Simulation summary

## KNa2YCl6 (space group #146)
DFT (PBEsol) results
formation enthalpy: -2.10 eV atom⁻¹

## AgCuMn2O4 (space group #187)
HSE03 results
remark: not the ground state
average volume per atom: 12.1 Å^3/atom

## TiMoNiAl (space group #216)
DFT-LDA results
formation enthalpy: -0.24 eV atom⁻¹

## Zr2AgAs4 (space group #115)
HSE12s+SOC results
DOS near EF (about ±0.2 eV): 0.153 states/eV per atom

## HfZrTiS6 (space group P312)
rVV10 results
theoretical E_gap: 0.49 eV

## MoWCo6 (space group Cmmm)
DFT-LDA results
DOS near EF (about ±0.4 eV): 1.243 states/eV per atom
spin polarization P close to the Fermi level: -9.87 %
largest on-site spin moment: 0.618 μB

## Co6ZnGaSi4 (space group P6/mmm)
DFT (PBEsol) results
total magnetic moment per atom: 0.07 Bohr magnetons per atom

## NbOsSb (space group #216)
r2SCAN meta-GGA results
formation enthalpy: -0.42 eV atom⁻¹

## Y4ZnGe3 (space group P4/mmm)
DFT (PBEsol) results
average volume per atom: 21.7 Å^3/atom

## RuAgCu2 (space group #25)
r2SCAN meta-GGA results
lattice parameter along the a axis: 2.553 Å
b-axis lattice constant: 4.538 Å
unit-cell parameter c: 4.700 Å
density ρ: 10.25 g/cm^3
average distance from each atom to its closest neighbor: 2.553 Å

## Ti3TeS5 (space group #8)
r²SCAN+D3(BJ) results
bulk modulus K: 40 GPa

## orthorhombic Sb2S3, -1% [001] uniaxial strain
PBEsol0 results
theoretical minimum vertical band gap: 2.711 eV
observed: unstrained Sb2S3 (Pnma): smallest direct gap = 1.72 eV (single crystal, optical absorption)